Calculations on Va<sub>Ti</sub>-mediated Ag<sub>Ti</sub> diffusion in NTi (path: the lowest for long-range travel) with r2SCAN (remark: a rival form or path lies close; not checked against measurements) yield a lowest principal value of the saddle's elastic dipole less the ground state's orientation average (positive if it expands the crystal) of 1.3 eV, a middle principal value of the saddle's elastic dipole less the ground state's orientation average (positive if it expands the crystal) of 8.9 eV and a highest principal value of the saddle's elastic dipole less the ground state's orientation average (positive if it expands the crystal) of 20.9 eV.
With r2SCAN, we obtain for silicon at the Σ5 (210)[001] symmetric tilt grain boundary in fcc rhodium (areal solute density 1/0.81 nm⁻²) (remark: only its sign was checked against measurements; the host has moments that may be an artifact) a Rice-Wang change in the work of separation per solute atom (negative if embrittling) (solute at its most stable site on either fracture surface) of -0.23 eV and a change in the work of separation per area (solute at its most stable site on either fracture surface) of -0.05 J/m².
With RPBE//rev-vdW-DF2, we obtain for the reaction Mo(NH2)(Cp)* → MoCp(NH)* + H* on Mo/N-terminated β-Mo2N(001) an activation barrier from the adsorbed reactant of 0.98 eV.
With PBE0-D3(BJ)//ωB97X-D3(BJ), we obtain for the reaction SF<sub>5</sub>Cl(g) → SF<sub>4</sub>Cl(g) + F(g) (remark: not checked against measurements) a bond dissociation energy at 0 K of 3.73 eV.
With HSE06 (relaxed in HSE06), we obtain for interstitial H in amorphous In-Ga-Zn oxide (In:Ga:Zn = 3:1:1) (168-atom sample no. 2, Fermi level at the conduction band minimum, against ½H2) (remark: a learned potential made the glass; the activation energy is too high, to judge by measurements; the highest saddle's energy is only estimated) a lowest formation energy plus long-range migration barrier (charge +1) of 0.14 eV.
Calculations on the gas-phase dissociative ionization e⁻ + SbH2Br → SbHBr + H⁺ + 2 e⁻ with CCSD(T)//ωB97X-D3(BJ) (remark: not checked against measurements) yield a thermochemical threshold energy at 0 K of 16.28 eV.
Calculations on the gas-phase dissociation Ru(dmbd)(CO)2 → Ru(CO)2 + dmbd (dmbd: 2,3-dimethylbutadiene) with r2SCAN-D4//ωB97X-D3(BJ) (remark: not checked against measurements) yield a bond dissociation energy at 0 K of 2.85 eV.
Calculations on polar orthorhombic (Pca21) Hf0.5Zr0.5O2 with Ce on 6.25% of the cation sites ((111) film at +1% biaxial strain, one quasi-random Hf15Zr15Ce2O64 cell, uniform polarization reversal with oxygen crossing the cation planes, through Pbcm) with r2SCAN+rVV10 yield a volume per cation site (at the transition state) of 33.77 Å³ and a calculated band gap (at the transition state) of 2.34 eV.
Calculations on the Au⁺ + H + 2e⁻ channel of gas-phase AuH electron ionization with B2GP-PLYP-D3(BJ)//ωB97X-D3(BJ) (remark: not checked against measurements) yield a thermochemical threshold energy at 0 K of 12.18 eV.
Calculations on the surface reaction OH(ads) → H(ads) + O(ads) on Al-terminated Al<sub>3</sub>Ti(110) with rev-vdW-DF2 (remark: not checked against measurements) yield a reaction energy (each species adsorbed separately) of -0.72 eV.
Calculations on (001)-oriented polar orthorhombic Hf<sub>0.5</sub>Zr<sub>0.5</sub>O<sub>2</sub> (space group Pca2_1) between short-circuited (110)-oriented tungsten electrodes (8 cation planes thick, ordered alloy, bcc W strained to fit the film, abrupt single-domain model, polarization counted from cubic fluorite, with 1/2 O removed and 1/2 N added for each outermost cation at its top interface, polarized away from the top interface, planes counted from the interface that the polarization points away from) with r2SCAN+rVV10 (remark: not checked against measurements) yield an out-of-plane polar cation-anion offset in cation plane 2 of 0.29 Å, an out-of-plane polar cation-anion offset in cation plane 3 of 0.30 Å, an out-of-plane polar cation-anion offset in cation plane 4 of 0.31 Å, an out-of-plane polar cation-anion offset in cation plane 5 of 0.31 Å, an out-of-plane polar cation-anion offset in cation plane 6 of 0.31 Å and an out-of-plane polar cation-anion offset in cation plane 7 of 0.32 Å.
With HSE06, we obtain for a Si dangling bond (backed by three Si, a centre of the Pb family) near the interface of Si<sub>2</sub>N<sub>2</sub>O/Si(001) (0.8 Å into the Si from interface 1, total charge 0, reaction: Si-H + HF → Si-F + H2) (remark: one path at one site in one model; an end point may not be fully relaxed; the path dips below its start; not checked against measurements) a reaction energy (final less initial state) of -0.83 eV.
Calculations on a surface Al atom (bonded to 3 O, and to Cl of the adsorbate; 0.2 Å below the adsorbate-free surface's top heavy atom) beside intact adsorbed AlMe2Cl on clean surface of Al<sub>2</sub>O<sub>3</sub> in the amorphous phase (θ = 0.90 nm⁻²) with PBEsol ΔSCF on r2SCAN+rVV10 geometries (remark: its lab check passed, but had no case like this; one small patch, and a learned potential made the glass; its calibration, in a metal, may not carry over; at best metastable, as a reacted form is lower) yield a core-level Al 2p3/2 binding energy (from the vacuum level of the adsorbate-free surface, calibrated to one measured line) of 79.82 eV.
With LAK + Landauer transport, we obtain for the N-terminated rock-salt TiN(111) / bcc Mo(110) junction (listed bottom to top, 9:10 surface-cell match, strain ≤ 0.7%, close-packed rows parallel) (remark: the same calculation in r2SCAN missed its lab check on sharp joins of pure metals; an idealized interface) a specific resistance of 1.38 fΩ m², a mean electron reflection probability (incident from the lower TiN) of 65.8 %, a mean electron reflection probability (incident from the upper Mo) of 59.1 % and a Landauer conductance per area of 0.4518 ×10¹⁵ S/m².
With r2SCAN+rVV10//rev-vdW-DF2, we obtain for the reaction CH2OH* → CHOH* + H* on Si-terminated C54-TiSi2(111) (remark: not checked against measurements) a reaction energy (each species adsorbed separately) of 0.49 eV.
With TASK, we obtain for a Si vacancy near the HfO<sub>2</sub>/Si(001) interface (in Si, d = 4.6 Å from interface 1 (top Si(001) face/HfO<sub>2</sub>), site CN = 4 (Si)) (remark: one site in one model; shallow levels aren't counted; the defect moves or rebonds away from this site) a stable charge with the Fermi level at the VBM of Si of 0.00 e and a stable charge with the Fermi level at the CBM of Si of -1 e.
With binary-encounter-Bethe (BEB) theory on Hartree-Fock orbitals with an ωB97M-V threshold, we obtain for gaseous RuI (name: ruthenium monoiodide) (remark: not checked against measurements; Hartree-Fock's electronic state may differ from DFT's) an electron-impact ionization rate coefficient (Maxwellian electrons, kT = 2 eV) of 1.1e-15 m³/s, an electron-impact ionization rate coefficient (Maxwellian electrons, kT = 3 eV) of 6.3e-15 m³/s, an electron-impact ionization rate coefficient (Maxwellian electrons, kT = 5 eV) of 3e-14 m³/s and an electron-impact ionization rate coefficient (Maxwellian electrons, kT = 10 eV) of 1.1e-13 m³/s.
Calculations on the gas-phase reaction Si(SH)4 → Si(SH)3 + SH with a collision-limit estimate on ωB97M-V//PBE0-D3(BJ) (remark: not checked against measurements) yield a log10 of an upper bound on the high-pressure rate constant in s⁻¹ (200 °C) of -22.1, a log10 of an upper bound on the high-pressure rate constant in s⁻¹ (300 °C) of -15.0 and a log10 of an upper bound on the high-pressure rate constant in s⁻¹ (400 °C) of -10.1.
With DD-PBE0 on HSE06 geometries, we obtain for a Mn atom occupying a Ga lattice site in GaN (charge 0, spin 2, about C3v symmetry, nucleus: N with 3 Ga at 1.92 to 1.96 Å and 1 Mn at 2.00 Å, 2.0 Å from the atom with the most spin, mean of 3 alike) an isotropic ¹⁴N hyperfine coupling a of 2.72 MHz, an axial ¹⁴N hyperfine coupling b (A∥ = a + 2b) of -0.70 MHz, a quadrupole coupling eQVzz/h of ¹⁴N of -1.16 MHz and a net spin on the atom (in its Voronoi cell) of 0.062 electrons.
Calculations on the homogeneous gas reaction SiHF<sub>3</sub> + H → SiF<sub>3</sub> + H<sub>2</sub> (abstraction by H) with transition-state theory with Eckart tunneling on PBE0-D3(BJ)//ωB97X-D3(BJ) yield a log10 of the rate constant in cm³ molecule⁻¹ s⁻¹ (100 °C, high-pressure limit) of -12.4, a log10 of the rate constant in cm³ molecule⁻¹ s⁻¹ (200 °C, high-pressure limit) of -12.0, a log10 of the rate constant in cm³ molecule⁻¹ s⁻¹ (300 °C, high-pressure limit) of -11.7 and a log10 of the rate constant in cm³ molecule⁻¹ s⁻¹ (400 °C, high-pressure limit) of -11.4.
Calculations on a 3-layer stack of H-MoTe2 in AbA CaC AbA stacking (sites lettered from the bottom, anions in capitals) with HSE06 on r2SCAN+rVV10 geometries (remark: not checked against measurements) yield a calculated band gap of 1.42 eV.
Calculations on the band of the bend of NH bonded to two Si (the higher in wavenumber of 2 such; 2 modes per cell) at the reacting site before the step N-H* + MoF6 → N-MoF5* + HF on β-Si3N4(0001) with 6.0 NH2 and 6.0 NH per nm² (1.5 nm² cell) with rev-vdW-DF2 (remark: not checked against measurements) yield an infrared intensity (per cell, field normal to the surface) of 21 km/mol.
Calculations on monoclinic ZrO<sub>2</sub>, space group P21/c, with Lu on 3.12% and Nb on 3.12% of cation sites (0 GPa, Zr<sub>30</sub>LuNbO<sub>64</sub> quasirandom supercell, single configuration) with r2SCAN+rVV10 (remark: not checked against measurements) yield an energy relative to the polar Pca21 phase of -32.7 meV per formula unit.
With r2SCAN, we obtain for substitutional Sc solute on the C site at a coherent (111) twin boundary in C in No. 227 (net charge -1 e) (remark: not checked against measurements) a segregation energy (on the site nearest the fault plane, negative if bound) of -0.169 eV and a segregation energy (on the lowest site near the fault, negative if bound) of -0.779 eV.